Computed values

vdW-DF3-opt2 run on Sc5SbTe4 [#166] finished: magnetic moment per atom = 0.0 μB per atom
DFT-r2SCAN run on SmFeCo [#74] (remark: 4f moments left out) finished: magnetic moment per atom = 1.0 μB per atom
DFT-r2SCAN run on Hf3NbC4 [R-3m] finished: magnetic moment per atom = 0.0 μB per atom
DFT-r2SCAN run on Ta3W5 [Im-3m] finished: magnetic moment per atom = 0.0 μB per atom
HSEsol run on CdSnTeO6 [#149] finished: magnetic moment per atom = 0.0 μB per atom
DFT-r2SCAN run on MgCu2 [Fd-3m] finished: magnetic moment per atom = 0.0 μB per atom
HSE06+D3 run on CuAu-ordered InAlAs2 finished: magnetic moment per atom = 0.0 μB per atom
DFT-r2SCAN run on CrTiNbSe4 [#8] finished: magnetic moment per atom = 0.0 μB per atom
r²SCAN+U run on Cr4SiS8 [#216] finished: magnetic moment per atom = 0.0 μB per atom
DFT-r2SCAN run on Y2Au2In [#127] finished: magnetic moment per atom = 0.0 μB per atom
DFT-r2SCAN run on KPd3Tl2 [P6/mmm] finished: magnetic moment per atom = 0.0 μB per atom
DFT-HSE06 run on Ca2NbO4 [#55] finished: magnetic moment per atom = 0.0 μB per atom